DFT results

single Al atom on freestanding 1H-phase MoSe2 monolayer with two Se vacancies on opposite faces at nearest sites was studied in r²SCAN+rVV10 (remark: this method missed its lab check), where its binding energy at the most stable site, relative to the free atom (positive = bound) equals 2.54 eV, its saddle-point energy for passing through, measured from the free-atom limit equals -1.00 eV, its E_f at the lowest-energy site (μ_Al = bulk Al) equals 1.19 eV, its energy change on moving one Al atom from the bulk to the transition state for crossing the sheet equals 2.74 eV, its energy at the most stable site relative to an adatom on the pristine sheet equals -1.18 eV and its energy at the top of the pass-through path measured from the adatom state on the pristine monolayer equals 0.37 eV. Within RPBE on r²SCAN+rVV10 geometries, single Bi atom on freestanding monolayer 1H-WS2 with one W and three adjacent S atoms removed from the upper face (remark: the same calculation in r2SCAN+rVV10 missed its lab check) is found to have a binding energy at the most stable site, relative to the free atom (positive = bound) of 1.47 eV, a saddle-point energy for passing through, measured from the free-atom limit of 0.18 eV, an energy at the most stable site relative to an adatom on the pristine sheet of -1.55 eV and an energy at the top of the pass-through path measured from the adatom state on the pristine monolayer of 0.11 eV.